Calculated properties

r2SCAN+U run on EuI3 (europium triiodide) (space group Cmcm) finished: mean spins with what they induce (Eu) = 6.26 μB
r2SCAN run on Rh4AuGa3 (space group P4/mmm) finished: theoretical band gap = 0.0 eV
r2SCAN run on MgAg2Au (space group P4/mmm) finished: states at the Fermi level per eV per atom of its element (Ag 4d) = 0.042, states at the Fermi level per eV per atom of its element (Au 5d) = 0.061
HSE06 run on NbI2F2 (space group Immm) finished: theoretical least direct gap = 2.86 eV, theoretical band gap with spin-orbit coupling = 2.72 eV, theoretical least direct gap with spin-orbit coupling = 2.73 eV
HSE06 run on Al2TiCl8 (space group C2/c) finished: theoretical band gap = 3.1 eV
r2SCAN run on YCo2GeC (space group Cmcm) finished: shear modulus = 86.6 GPa, Young's modulus = 219 GPa, Poisson ratio = 0.26, density = 7.17 g/cm³, hydrostatic bulk modulus = 152 GPa, universal anisotropy index = 0.29
r2SCAN run on V4InAlN2 (space group P-6m2) finished: mean Bader charge (V) = 1.04 e, mean Bader charge (In) = -0.50 e, mean Bader charge (Al) = -0.19 e, mean Bader charge (N) = -1.73 e
r2SCAN run on La2Ag6Al3 (space group P-62m) finished: nearest neighbours (Ag–Al) = 2.61 Å, nearest neighbours (La–Ag) = 3.25 Å
r2SCAN+rVV10 run on Na2TlAgCl6 (space group R3) finished: nearest neighbours (Tl–Cl) = 2.60 Å, nearest neighbours (Ag–Cl) = 2.64 Å, nearest neighbours (Na–Cl) = 2.73 Å
r2SCAN+rVV10 run on NaH2SI (space group Pmma) finished: field gradient Vzz (Na) = -0.119 ×10²¹ V/m², field gradient's asymmetry (Na) = 0.89, quadrupole coupling size (Na) = 0.300 MHz, highest NQR line (Na) = 0.168 MHz, field gradient Vzz (H) = 1.98 ×10²¹ V/m², field gradient's asymmetry (H) = 0.15
r2SCAN run on RuPdPt2 (space group P4/mmm) finished: permittivity at 633 nm (ε1) = -26, permittivity at 633 nm (ε2) = 28
r2SCAN run on CaPd2Pt (space group R-3m) finished: volume = 18 Å³ per atom
r2SCAN run on Ni12CuSb3 (space group P4/mmm) finished: magnetisation = 0.080 T, spin polarisation at Fermi level = -23 %
r2SCAN run on MnFeSi2 (space group P21) finished: log moment slope with log volume = 1.50, hydrostatic bulk modulus = 191 GPa
r2SCAN run on CaPdUSe3 (space group P21/m) finished: site moments (Pd) = -0.04 μB, site moments (U) = 2.23 μB
r2SCAN+rVV10 shifted to the HSE06 gap run on C2H8NO3P (space group P212121) finished: refractive index at long wavelengths = 1.56, electronic permittivity = 2.44, refractive index at 589 nm = 1.57, birefringence at long wavelengths = 0.022, birefringence at 589 nm = 0.022, Abbe number = 76
r2SCAN run on Ta2V3Rh (space group P63/mmc) finished: volume = 15 Å³ per atom
r2SCAN run on La2MgS4 (space group I-42d) finished: nearest neighbours (Mg–S) = 2.63 Å, nearest neighbours (La–S) = 2.81 Å
r2SCAN run on Ho2Fe3Si5 (space group P4/mnc) finished: net moment without 4f moments = 0.00 μB per formula unit
r2SCAN+U run on AgCoInF6 (space group P-31c) finished: electrons per atom (filled shells, Ag 4d) = 10, band centre from the valence band top (filled shells, Ag 4d) = -0.64 eV, electrons per atom (filled shells, Co 3d) = 7.1, band centre from the valence band top (filled shells, Co 3d) = -2.66 eV, electrons per atom (filled shells, In 5s) = 0.4, band centre from the valence band top (filled shells, In 5s) = -6.78 eV
r2SCAN run on Ba2Sr2Pt3 (space group C2/m) finished: colour CIELAB (L*) = 65, colour CIELAB (a*) = 1, colour CIELAB (b*) = -7, colour CIELAB (C*) = 7
r2SCAN run on Ni3CoSe2S2 (space group Cmm2) finished: magnetisation = 0.13 T, spin polarisation at Fermi level = 53 %
r2SCAN+U run on Sr2Mn(OH)6 (space group P21/c) finished: electrons per atom (filled shells, Mn 3d) = 5.2, band centre from the valence band top (filled shells, Mn 3d) = -2.57 eV, electrons per atom (filled shells, O 2p) = 5.2, band centre from the valence band top (filled shells, O 2p) = -4.13 eV, electrons per atom (filled shells, H 1s) = 0.3, band centre from the valence band top (filled shells, H 1s) = -6.93 eV
r2SCAN+rVV10 run on Cs5P2I (space group I4/mcm) finished: volume = 44 Å³ per atom
r2SCAN run on Hf8C5 (space group R-3m) finished: electrons per atom (filled shells, Hf 5d) = 2.9, electrons per atom (filled shells, C 2p) = 3.3, band centre from the Fermi level (filled shells, C 2p) = -3.34 eV
HSE06 run on PbAt2 (space group P63mc) finished: theoretical least direct gap = 2.10 eV, theoretical band gap with spin-orbit coupling = 0.75 eV, theoretical least direct gap with spin-orbit coupling = 0.75 eV
r2SCAN+rVV10 run on CeUH2Br4 (space group P-6m2) finished: distance to the next valence band of its spin = 0.00 eV
r2SCAN run on ErAgPb (space group P-62m) (remark: 4f levels left out) finished: theoretical band gap with spin-orbit coupling = 0.00 eV
r2SCAN run on LaIr4In2Ge4 (space group I-42m) finished: states at the Fermi level per eV per atom of its element (La 5d) = 0.35, states at the Fermi level per eV per atom of its element (La 4f) = 0.061, states at the Fermi level per eV per atom of its element (Ir 5d) = 0.32, states at the Fermi level per eV per atom of its element (In 5s) = 0.015, states at the Fermi level per eV per atom of its element (In 5p) = 0.22, states at the Fermi level per eV per atom of its element (Ge 4s) = 0.017
r2SCAN + SOC run on Zn(OH)F (zinc hydroxide fluoride) (space group Pnma) finished: valence spin splitting = 0.00 meV, valence spin splitting coefficient α = 0.00 eV Å, conduction spin splitting = 0.00 meV, conduction spin splitting coefficient α = 0.00 eV Å
r2SCAN run on AgZnAlF6 (space group P-31c) finished: distance to the next valence band = 0.00 eV
r2SCAN run on MgPt4 (space group Imma) finished: formation energy = -0.4 eV per atom